When the complex formed by Zn at a substitutional site and C at a substitutional site in diamond cubic silicon (charge -1, spin 1/2, about Cs symmetry, nucleus: C with 3 Si at 1.93 to 1.94 Å and 1 Zn at 2.12 Å, part of the defect, 3.99 Å from the atom with the most spin) is calculated with HSE06, the A_iso(¹³C) is -3.22 MHz, the ¹³C anisotropic hyperfine parameter b (A∥ = a + 2b) is 1.11 MHz, the Voronoi atomic spin population ρ is 0.006 electrons and the spin-up minus spin-down p occupation in the atom's PAW sphere is 0.003 electrons.
When a single Ti adatom on TiN(111), with a full layer of NH in the places of the next N (including any reaction with the surface) is calculated with PBEsol (remark: the same calculation in r2SCAN+rVV10 missed its lab check; it reacts with the surface, and a lower structure may well be missing; an idealized termination), the adsorption energy relative to the isolated gas-phase atom (positive = exothermic) is 5.59 eV.
We ran r²SCAN on B on Si's site next to interstitial O in β-Si3N4 [P63/m] (charge -1, atom: O with 1 N at 1.52 Å and 1 Si at 1.77 Å, part of the defect) and found that its ground-state partial charge on oxygen from Bader analysis is -0.93 e.
We ran PBEsol ΔSCF on r²SCAN+rVV10 geometries on an O atom (bonded to Ru, and to Ti of the surface; one of 2 alike) of intact adsorbed RuO4 on clean (001) face of TiSi2 in the C54 structure (surface concentration Γ = 0.64 nm⁻²) (remark: its lab check passed, but had no case like this; the thin slab distorts; the surface is metastable, as it has a lower form; partly dissociated, with a bond stretched by over 18%; at best metastable, as a reacted form is lower; a bond of the surface opens) and found that its O 1s binding energy (referenced to the Fermi level, calibrated to one measured line) is 529.51 eV.
We ran r²SCAN+rVV10 on O-doped wurtzite AlN with O on 6.25% of anion sites and charge-compensating vacancies on 2.08% of cation sites (Al47N45O3 cell at its equilibrium lattice parameters) and found that its average volume per cation is 20.70 Å³, its unit-cell c/a ratio is 1.599 and its average internal structural parameter u is 0.3824.
We ran a collision-limit estimate on PBE0-D3(BJ) on the gas-phase reaction HfF4(thf) → HfF4 + THF (thf: tetrahydrofuran) (remark: not checked against measurements) and found that its upper bound on log10(k∞/s⁻¹) at 200 °C is 7.4, its upper bound on log10(k∞/s⁻¹) at 300 °C is 9.2 and its upper bound on log10(k∞/s⁻¹) at 400 °C is 10.4.
When a free-standing (100) film of 4 cation layers cut from body-centred tetragonal (P42/mnm) ZnO (indexed with a = 5.5 Å, b = 5.5 Å, c = 3.3 Å, no adsorbates) is calculated with LDA on r²SCAN+rVV10 geometries (remark: not checked against measurements), the surface energy (mean of both faces) is 0.78 J/m^2, the relative energy (bulk P63mc wurtzite taken as zero) is 289.8 meV per cation, the energy of the crystal that it was cut from relative to the bulk wurtzite (P63mc) phase is 73.0 meV per cation and the magnitude of the vacuum-level step across the film is 0.01 eV.
When a surface O atom (bonded to H and 2 Al, and to O of the adsorbate; donating 2 H bonds to O; level with the adsorbate-free surface's top heavy atom) beside adsorbed atomic O on hydroxylated α-Al2O3(0001), with 15.3 bridging OH per nm² (coverage 0.73 per nm²) is calculated with r²SCAN on r²SCAN+rVV10 geometries, the Bader effective charge of oxygen in the ground state is -1.01 e and the final-state Bader charge of O, including the core-hole charge is -0.84 e.
We ran r²SCAN on Ga migration by the interstitial mechanism in HfSiO4 [I41/amd] (path: the lowest for long-range travel along one line, charge +3) (remark: not checked against measurements) and found that its minimum eigenvalue of ΔPij = Pij(saddle) − ⟨Pij(ground state)⟩, averaged over orientations, P being the elastic dipole tensor (positive for expansion) is 0.1 eV, its intermediate principal value of the saddle-point elastic dipole tensor relative to the orientation-averaged ground state (positive = expansive) is 2.9 eV and its ΔP_max, largest principal elastic dipole of the transition state after subtracting the orientation-averaged ground-state dipole (positive for dilatation of the crystal) is 3.3 eV.
We ran r²SCAN+rVV10 on one He atom in amorphous hydrogenated carbon (a-C:H) containing 36 at.% hydrogen (C96H54 model) (in the limiting constriction of one cell, whose centre lies 1.68 Å from the nearest atom of the undistorted network, shortest contact 1.77 Å for He···H) (remark: not checked against measurements; the glass is a bond-switching model) and found that its energy barrier for permeation from the gas phase to the highest saddle point on the most favourable path through the glass is 0.46 eV, its Ea for diffusion (highest transition state on the easiest route through the glass vs. the most stable site) is 0.48 eV and its ZPE-corrected minus uncorrected permeation barrier is 0.06 eV.
We ran HSE06 on the complex formed by a vacancy on the C sublattice and Mg on the Si site in 4H-silicon carbide [P63mc, No. 186] (hk configuration, Si(h) and C(k) sites, total magnetic moment 1 μ_B for q = +1 and 0 μ_B for q = 0) (remark: such values missed their lab check) and found that its emission linewidth at 0 K for electron capture by the +1 charge state is 0.42 eV.
When nitrogen-doped 2H-MoSe2 (P63/mmc) at a doping concentration of 2.0×10²¹ cm⁻³ (6.25% of Se sites) (periodically doped bulk layered solid, neutral dopants, cell held at the pristine r2SCAN+rVV10 size and shape, no spin-orbit interaction) is calculated with LAK on r²SCAN+rVV10 geometries (remark: not checked against measurements; its carriers are neither clearly free nor bound), the energy of the conduction valley at 0.25 of the way from K to H relative to the band edge (undoped host) is 0.172 eV, the change on doping in the energy of the conduction valley at 0.25 of the way from K to H relative to the band edge is -0.300 eV and the depth of the valence valley at K below the valence band edge (undoped host) is 0.313 eV.
When vacancy-assisted Ru migration in titanium carbide (TiC) [Fm-3m, No. 225] (substitutional on the Ti site, paired with V_Ti) is calculated with r²SCAN, the net atomic charge of Ru from Bader analysis, lowest-energy state is 0.54 e, the magnetic moment of the ruthenium atom in the minimum-energy configuration is 0.0 Bohr magnetons, the ΔV_rel (ground state) is -2.6 Å³ and the shortest Ru-C distance in the lowest-energy state is 2.04 angstrom.
When MoO2Cl2 on bare, buckled-dimer Si0.5Ge0.5(100) with p(2×2) periodicity (coverage 0.82 per nm², reacted: split into MoO2Cl (on Ge and Si) and Cl (on Si), 1 Mo-Cl bond opened) is calculated with rev-vdW-DF2//r²SCAN+rVV10 (remark: the same calculation in r2SCAN+rVV10 missed its lab check; one random arrangement of the alloy; other products may be lower), the reactive adsorption energy from the gas (negative if exothermic) is -2.62 eV.
When N in an interstitial position in cubic boron arsenide (charge state -1, free-carrier scattering neglected) is calculated with r²SCAN + T-matrix and Boltzmann transport (remark: this method missed its lab check on dopants that give free carriers; rough, as an atom is too loosely held to be harmonic), the defect concentration for a 10% reduction in lattice thermal conductivity at 300 K is 8.5e+17 cm⁻³ and the defect concentration for a 50% reduction in lattice thermal conductivity at 300 K is 9.2e+18 cm⁻³.
We ran ωB97X-D3(BJ) on gaseous IrMe(CO)2 (name: dicarbonyl(methyl)iridium) and found that its length of the shortest bond between central Ir and ligand C is 1.788 angstrom, its largest Ir–C separation between centre and ligand is 2.062 angstrom, its smallest angle subtended at iridium by two bonded carbon atoms is 91 degrees and its maximum bond angle θ(C-Ir-C) is 171 degrees.
We ran TASK on interstitial H near the interface of amorphous HfO2 on amorphous InGaZn4O7 (0.5 Å into the amorphous InGaZn4O7 from interface 2, bonded to 1 O at charge +1, bonded to 2 Zn at charge -1) (remark: one site in one model; shallow levels aren't counted) and found that its most stable charge state over the full EF range of the a-InGaZn4O7 bandgap is 1 e.
When the gas-phase dissociative electron attachment e⁻ + SiMeBr → SiMe + Br⁻ is calculated with PBE0-D3(BJ)//ωB97X-D3(BJ) (remark: not checked against measurements), the thermodynamic energy threshold E_thr at 0 K is 0.58 eV.
When one impact of a neutral 6.8 eV Xe atom on Pt(111) without adsorbates (θi = 45° from the normal, impact parameters b1 = 1.61 Å and b2 = 1.20 Å (both top-layer Pt), Ts = 0 K, depth = 0 at the topmost host atom, negative above) is calculated with r²SCAN molecular dynamics (remark: one trajectory, not a mean), the kinetic energy of the target slab 108.4 fs into the simulation is 0.31 eV, the kinetic energy of the target slab 133.7 fs into the simulation is 0.86 eV, the kinetic energy of the target slab 187.5 fs into the simulation is 0.98 eV, the kinetic energy of the target slab 239.9 fs into the simulation is 0.82 eV, the kinetic energy of the target slab 316.7 fs into the simulation is 1.01 eV and the kinetic energy of the target slab 368.3 fs into the simulation is 1.39 eV.
When Mo in an interstitial position in LiNbO3-type lithium tantalate is calculated with HSE06 (remark: a lower state may be missing; less sure for a partly filled d or f shell; the host's gap is unsure; the guest may have taken a host atom's site; this method missed its lab check), the (+5/+4) CTL above the VBM is 2.65 eV, the (+5/+4) CTL below the CBM is 2.84 eV, the (+4/+3) CTL above the VBM is 3.05 eV, the (+4/+3) CTL below the CBM is 2.43 eV, the (+3/+2) CTL above the VBM is 4.21 eV and the (+3/+2) CTL below the CBM is 1.28 eV.
We ran binary-encounter-Bethe (BEB) theory on Hartree-Fock orbitals with an ωB97M-V threshold on gaseous MoCl4(OtBu) (name: (tert-butoxo)tetrachloromolybdenum) (remark: not checked against measurements; its ionization threshold is unsure; Hartree-Fock's electronic state may differ from DFT's) and found that its electron collisional ionisation rate coefficient in a Maxwellian plasma with kT_e = 2 eV is 4.1e-16 m³/s, its electron collisional ionisation rate coefficient in a Maxwellian plasma with kT_e = 3 eV is 3.9e-15 m³/s, its electron collisional ionisation rate coefficient in a Maxwellian plasma with kT_e = 5 eV is 2.9e-14 m³/s and its electron collisional ionisation rate coefficient in a Maxwellian plasma with kT_e = 10 eV is 1.7e-13 m³/s.
We ran r²SCAN-D4//rev-vdW-DF2 on the sublimation Ti2(C10H15N)2(NMe2)4(s) → Ti2(C10H15N)2(NMe2)4(g) (C10H15N has SMILES [N-2]C12CC3CC(CC(C3)C1)C2) (molecular crystal, space group P21/c, 2 formula units per primitive cell) (remark: the same calculation in rev-vdW-DF2 missed its lab check on differences between like compounds) and found that its magnitude of the static lattice energy (vibrations neglected) is 153.5 kJ/mol, its subl. enthalpy (298 K, ΔE_static − 2RT approximation) is 148.5 kJ/mol and its change in D4 dispersion energy on sublimation (static, gas minus crystal) is 110.4 kJ/mol.
When rhodium silicide (RhSi) [Pnma, No. 62] (off-stoichiometric, +0.2 at.% Rh) is calculated with PBEsol + dilute-defect thermodynamics (remark: the same calculation in r2SCAN missed its lab check on diffusion in compounds), the total effective barrier to diffusion via V_Si in the a direction at 300 °C, formation and migration included is 2.46 eV.
When the Mo + W system (two neutral atoms in free space) (lowest electronic state found, head-on collision, vs. center-of-mass energy) is calculated with scalar-relativistic ωB97M-V (remark: not checked against measurements), the r_min at 300 eV is 0.936 angstrom, the r_min at 1000 eV is 0.710 angstrom and the r_min at 3000 eV is 0.523 angstrom.
When PH3/β-Ga2O3(010) (clean surface) (molecular adsorbate, areal density 0.73 nm⁻²) is calculated with RPBE-D3//r²SCAN+rVV10 (remark: not checked against measurements; the surface is metastable, as it has a lower form), the binding energy to the surface (negative if bound) is -1.03 eV.
When inward migration of atomic hydrogen at the (110) surface of tungsten (without tunnelling corrections, from the most favourable site in the first 2.15 Å below the surface to the most favourable one 2.15–4.3 Å deep, 1.8 H atoms/nm²) is calculated with rev-vdW-DF2 + harmonic transition-state theory, the log10 of the rate coefficient in 1/s at 200 °C is 9.3, the log10 of the rate coefficient in 1/s at 300 °C is 10.0 and the log10 of the rate coefficient in 1/s at 400 °C is 10.5.
When Cl on the O site in rutile germanium dioxide (+1 charge state, excluding phonon scattering by free carriers, isotropic average) is calculated with r²SCAN + T-matrix and Boltzmann transport (remark: this method missed its lab check on dopants that give free carriers; the defect's scattering is probably a little low; rough, as an atom is too loosely held to be harmonic), the defect concentration for a 10% reduction in lattice thermal conductivity at 300 K is 3.6e+19 cm⁻³ and the defect concentration for a 50% reduction in lattice thermal conductivity at 300 K is 6.3e+20 cm⁻³.
We ran ωB97X-D3(BJ) on the transition state of the gas-phase ligand exchange Si(CH3)3(N(CH3)2) + SiH3N(CH3)2 → Si(CH3)2(N(CH3)2)2 + SiH3CH3 (singlet path) and found that its abs(ν_imag) is 239 1/cm and its Hirshfeld partial charge summed over the first reactant's atoms is -0.18 e.
When thermal ALD of CoSi on Co/Si-terminated CoSi(100) from Co(tmeda)Cl2, then Si3H8 (doses: 10 Pa for 2 s then 100 Pa for 10 s, with 5 s purges, tmeda: tetramethylethylenediamine) is calculated with a mean-field microkinetic model on rev-vdW-DF2 (worse than guessing on published processes) (remark: this model missed its lab check; growth from the precursor alone may be false; the precursor already loosens a ligand as it lands; the model has no sink for the precursor's carbon, so any that stays limits growth; some by-products' volatility is assumed; no growth of CoSi; that may be false, as this functional puts deposition too far uphill), the net GPC (Co, 100 °C) is 0.015 atoms/nm² and the net GPC (Si, 100 °C) is 0.029 atoms/nm².
We ran scalar-relativistic r²SCAN on the Na + Mg system (two neutral atoms in free space) (energetically lowest electronic state obtained) and found that its E(HOMO) at a distance of 0.1 Å is -2.52 eV, its E(HOMO) at a distance of 0.125 Å is -1.14 eV, its E(HOMO) at a distance of 0.15 Å is -2.94 eV, its E(HOMO) at a distance of 0.2 Å is -8.98 eV, its E(HOMO) at a distance of 0.25 Å is -8.41 eV and its E(HOMO) at a distance of 0.3 Å is -7.41 eV.
We ran r²SCAN+rVV10 on a loss peak (mostly the C-H stretch of CH3 bonded to N; the 3rd highest in wavenumber of 3 such) in the infrared difference spectrum (after less before, reacting groups only, field normal to the surface, 20 cm-1 line width) of the step NMe2* + H* → HNMe2 (earlier: HNMe2 dissociates at a bond to H) on bare Ru(0001) (1.0 nm² cell) (remark: such values missed their lab check in r2SCAN+rVV10; the product may have lower forms) and found that its harmonic vibrational wavenumber ν̃ is 2787 1/cm.
When Co(C2H4)⁻ formation through loss of neutral C2H4 in DEA to gaseous Co(C2H4)2 is calculated with CCSD(T)//ωB97X-D3(BJ) (remark: not checked against measurements; a ground state's spin is unsure), the thermodynamic energy threshold E_thr at 0 K is 1.40 eV.